Ag2Cu2TiS4 (I-42m)
functional: r²SCAN+SOC
mean electron effective mass: 1.20 electron masses

CaSiF6 (calcium hexafluorosilicate) (R-3)
functional: vdW-DF3-opt1
mean electron effective mass: 0.57 electron masses

NaNiCl3 (R-3)
functional: DFT (r2SCAN)
remark: doubtful
mean electron effective mass: 5.03 electron masses

SiBiSe3 (R-3)
functional: r²SCAN+D3(BJ)
mean electron effective mass: 0.19 electron masses

LuIn2AuO6 (P-1)
functional: DFT (PBEsol)
mean electron effective mass: 0.97 electron masses

NaLaTe2 (R-3m)
functional: MS0
mean electron effective mass: 0.52 electron masses

ZrPbS3Se (Cmc21)
functional: r²SCAN+D3(BJ)
mean electron effective mass: 0.62 electron masses

Hg3PClI2 (Pm)
functional: SCAN+rVV10
mean electron effective mass: 0.15 electron masses

Al5P3Sb2 (I-4m2)
functional: DFT (PBEsol)
mean electron effective mass: 0.38 electron masses

RbTlGeCl5Br (Imm2)
functional: DFT (r2SCAN)
mean electron effective mass: 0.49 electron masses

Al6P2AsSb3 (P3m1)
functional: TASK
mean electron effective mass: 0.37 electron masses

YIn2AlN4 (Cmmm)
functional: DFT (PBEsol)
mean electron effective mass: 0.12 electron masses